r²SCAN+U predicts that ZnNiO2 (Fd-3m) has a formation energy from the elements of -1.41 eV/atom.